r2SCAN predicts that CaZnGe (11$\bar{2}$0) [P6$_3$/mmc] (4.2 Å film) has a mean NN distance of 2.597 Å, a separation of the film's two opposite outermost atomic planes of 2.060 Å and a minimum interatomic distance of 2.403 Å.

HSE06 gives Co8In [I4/mmm] an electronic DOS in a window of about ±0.2 eV centered on the Fermi energy of 0.451 states/eV per atom, a degree of spin polarisation around E$_F$ of -50.68 % and a largest local magnetic moment (spin contribution) of 1.899 μ_B.

PBEsol gives L21-TiNi$_2$Al an electronic DOS in a window of about ±0.4 eV centered on the Fermi energy of 0.767 states/eV per atom.

PBEsol gives a neutral Sc vacancy (site 1 of 2) in Sc2In3GaN6 [Pm] (24-atom cell, from the pure elements) (remark: doubtful) an E$_{form}$ of 9.16 eV.

r2SCAN predicts that Mg3Y3Pt2Al [P-62m] has an E$_f$ of -0.75 eV per atom.

PBEsol predicts that tungsten diarsenide [C2/m] has an average volume per atom of 16.7 Å³ per atom.

MS-B86bl predicts that Lu incorporated on the La sublattice (site 1 of 3) in La$_5$Ru$_2$Ga [Fmmm] (1 in 20) has an electronic DOS in a window of about ±0.4 eV centered on the Fermi energy of 0.860 states/eV per atom.

PBEsol predicts that HfMoSi$_4$ [P4/mmm] has an average volume per atom of 14.5 Å³ per atom.

HSE06+D3(BJ) gives a 2D form of Ga$_6$Te$_4$SeS [Cm] (1 layer) a m$_e$* of 0.37 m₀.

PET-MAD-S 1.6 (machine-learned potential) predicts that the (110) surface of MgIr4 [I4/m] (8.6 Å film) has a surface formation energy of 2.99 J m⁻².

HISS predicts that lead(IV) oxide (001) [C2/m] (8.4 Å film) has a VBM depth below vacuum of 9.10 eV.

PBEsol predicts that a neutral I-on-Br antisite defect in a sheet of AcFBrI (36-atom cell) (remark: doubtful) has an E$_{vac}$ − E$_{CBM}$ of 3.10 eV.

HSE06 predicts that RaFAt (101) [P4/nmm] (8.3 Å film) has a computed minimum direct band gap of 3.260 eV.

r2SCAN gives a neutral Ga-on-P antisite defect (site 3 of 3) in Ga$_2$Al$_2$NP$_3$ [P1] (32-atom cell) an average displacement of first-nearest-neighbor atoms away from the defect site of 0.065 Å and a displacement d$_{max}$ of the most displaced host atom of 0.225 Å.

HSE06 predicts that Fe$_2$Ir (100) [C2/m] (4.2 Å film) has a computed energy band gap of 0.00 eV.

SG4 gives Ru2PtNiAl4 [R-3m] an electronic DOS in a window of about ±0.4 eV centered on the Fermi energy of 0.386 states/eV per atom.

r2SCAN predicts that HfZr$_4$CN$_4$ (010) [Imm2] (6.8 Å film) has a mean NN distance of 2.227 Å, a separation of the film's two opposite outermost atomic planes of 4.748 Å and a minimum interatomic distance of 2.136 Å.

RPA@r2SCAN predicts that MoSiGe [P3$_2$12] has a mixing energy relative to MoSi$_2$ and MoGe$_2$ in the P6222 structure of 18.92 meV per atom.

r2SCAN gives Ta incorporated on the Yb sublattice in YbAu$_2$ [I4/mmm] (1 in 9) (remark: doubtful) an energy of substitution of 2.51 eV.

TASK gives S incorporated on the O sublattice in Ca$_2$BiSbO$_6$ [R$\bar{3}$] (16.7% S) a computed max. energy gap near E$_F$ of 3.104 eV and a computed E$_{gap}$ (HOMO-LUMO) of 3.104 eV.

r2SCAN+rVV10 gives PtNi2Cu3 [R-3m] a net magnetic moment μ of 0.22 μB/atom.

PBEsol+DMFT predicts that a neutral Fe monovacancy in CaLaFe$_2$O$_6$ [R32] (40-atom cell) has a maximum dynamically screened moment of a d shell in the paramagnetic state of 4.097 μ_B and a largest equal-time local magnetic moment of any d shell of 4.210 μ_B.

HISS gives Li$_2$TlCl$_3$ (010) [Immm] (5.1 Å film) a computed energy band gap of 5.87 eV.

r2SCAN gives ordered Cd$_{0.25}$Zn$_{0.75}$Se$_{0.5}$Te$_{0.5}$ (010) [Cm] (6.3 Å film) an E$_{vac}$ − E$_{CBM}$ of 3.48 eV.

rMS-RPBEl gives a neutral Zr-on-Ni antisite defect (6-fold site) in LaZrNi$_8$B$_2$ [P6/mmm] (36-atom cell, from the pure elements) (remark: doubtful: it includes the strain energy of another functional's geometry) an E$_{form}$ of 0.23 eV.

r2SCAN gives Na$_2$CdGeO$_4$ (100) [I$\bar{4}$] (7.7 Å film) a VBM depth below vacuum of 6.36 eV.

PBEsol predicts that dilithium peroxide [P$\bar{6}$m2] has an elastic stiffness c44 of 10.29 GPa and a ν (Hill average) of 0.301.

r2SCAN+rVV10 gives cubic barium calcium tungsten oxide (110) (5.9 Å film) a surface formation energy of 1.20 J m⁻².

PBEsol gives Pb incorporated on the In sublattice (next to 2 As and 2 P) in ordered In$_{0.25}$Ga$_{0.75}$P$_{0.5}$As$_{0.5}$ [Pmm2] (1 in 4) an energy of substitution of 1.48 eV.

optPBE-vdW gives Sb incorporated on the Si sublattice in wurtz-stannite MgCu$_2$SiS$_4$ (1 in 4) a total spin moment per cell of 0.986 μ_B and a largest local magnetic moment (spin contribution) of 0.122 μ_B.

r2SCAN predicts that Ga incorporated on the Zn sublattice in BaNi$_3$Zn$_2$ [P6/mmm] (16.7% Ga) has an electronic DOS in a window of about ±0.4 eV centered on the Fermi energy of 0.466 states/eV per atom.

HSE06 predicts that a neutral Ga vacancy in Sc2NiGa [P4/mmm] (32-atom cell) has an electronic DOS in a window of about ±0.4 eV centered on the Fermi energy of 0.469 states/eV per atom.